Computed values

[r2SCAN + spin-orbit coupling] C10H12S3 [C2/m]: valence spin splitting = 0.00 meV, valence spin splitting coefficient α = 0.00 eV Å, conduction spin splitting = 0.00 meV, conduction spin splitting coefficient α = 0.00 eV Å
[r2SCAN meta-GGA] YPd2Ga5 [Immm]: elastic constant (C11) = 152 GPa, elastic constant (C12) = 77.7 GPa, elastic constant (C13) = 61.2 GPa, elastic constant (C22) = 149 GPa, elastic constant (C23) = 105 GPa, elastic constant (C33) = 170 GPa
[r2SCAN+rVV10 shifted to the HSE06 gap] Y3Ag4InS8 [R-3m]: refractive index at 589 nm (across c) = 3.01, refractive index at 589 nm (along c) = 2.85
[r2SCAN+U] BaSrYWO6 [P-1]: magnetic moment = 0.0 μB per atom
[r2SCAN meta-GGA] BiMnPtO6 [P4_2nm]: magnetic moment = 0.0 μB per atom
[HSE06 hybrid DFT] RbCaNpBr6 [P-31c]: theoretical least direct gap = 3.83 eV
[r2SCAN+U+rVV10] CsK2FeCl5 [I4/mcm]: volume = 29 Å³ per atom
[r2SCAN meta-GGA] AgAsO3 [R-3]: energy above hull = 0.0 meV/atom, cohesive energy = 3.84 eV/atom, density = 6.43 g/cm³
[r2SCAN meta-GGA] Sr3Ce2UN6 [C2/m]: electrons per atom (filled shells, U 5f) = 2.6, band centre from the Fermi level (filled shells, U 5f) = -1.65 eV, electrons per atom (filled shells, N 2p) = 4.1, band centre from the Fermi level (filled shells, N 2p) = -2.70 eV
[r2SCAN meta-GGA] Lu5Ir3 [P6_3/mcm]: mean interband ε2 from 800 to 2500 nm = 39
[r2SCAN meta-GGA] Hf4N3 [C2/m]: unscreened plasma energy of free electrons = 3.91 eV, least unscreened plasma energy over polarisations = 3.47 eV, lowest plasmon = 17.69 eV, sunlight absorbed by an opaque piece = 51 %, daylight through a 10 nm film = 32 %, width of hyperbolic range = 0.00 eV
[r2SCAN meta-GGA] La5NiIn2 [Pbam]: nearest neighbours (La–Ni) = 2.69 Å, nearest neighbours (La–In) = 3.36 Å